Computed values

[DFT-r2SCAN] trigonal CaZn2O3 (P31m, #157): formation energy = -2.06 eV per atom